First-principles data

According to rev-vdW-DF2, solid Fe(C8H7F3NOS)2 (C8H7F3NOS has SMILES Cc1nc(C=C([O-])C(F)(F)F)sc1C) (molecular crystal, space group C2/c, 4 formula units per primitive cell) (remark: this method missed its lab check on differences between like compounds; this functional's sublimation energies depend on the pseudopotentials) has an electronic energy change on sublimation (no vibrational terms) of 162.9 kJ mol⁻¹, a Δ_subH at 298 K of 157.9 kJ mol⁻¹, a negative of the intermolecular contribution to the lattice energy (−U_inter) of 168.2 kJ mol⁻¹ and an energy change on relaxing an isolated molecule from its crystal geometry of -5.2 kJ mol⁻¹. At the r²SCAN+rVV10//rev-vdW-DF2 level, solid Ga(iPr-guan)2Cl (molecular crystal, space group P21/c, 4 formula units per primitive cell, hypothetical packing copied from the Al analogue) (remark: the same calculation in rev-vdW-DF2 missed its lab check on differences between like compounds) shows an electronic energy change on sublimation (no vibrational terms) of 149.9 kJ mol⁻¹ and a heat of sublimation at 298 K (approximated as static energy − 2RT) of 144.9 kJ mol⁻¹. At the PBE0-D4//rev-vdW-DF2 level, solid Fe(C9H10BN6)2 (C9H10BN6 has SMILES c1cnn([BH-](n2cccn2)n2cccn2)c1) (molecular crystal, space group P21/c, 4 formula units per primitive cell) (remark: the same calculation in rev-vdW-DF2 missed its lab check on differences between like compounds) shows an electronic energy change on sublimation (no vibrational terms) of 135.7 kJ mol⁻¹, a heat of sublimation at 298 K (approximated as static energy − 2RT) of 130.8 kJ mol⁻¹ and a D4 London dispersion contribution to the sublimation energy (no vibrations) of 161.3 kJ mol⁻¹. According to rev-vdW-DF2, the sublimation 1/2 Zn2(C6H14O2PSe2)4(s) → ZnC12H28O4P2Se4(g) (C6H14O2PSe2 has SMILES CC(C)OP(=[Se])([Se-])OC(C)C) (molecular crystal, space group C2/c, 2 formula units per primitive cell) (remark: this method missed its lab check on differences between like compounds; this functional's sublimation energies depend on the pseudopotentials) has an electronic energy change on sublimation (no vibrational terms) of 154.7 kJ mol⁻¹ and a heat of sublimation at 298 K (approximated as static energy − 2RT) of 149.7 kJ mol⁻¹.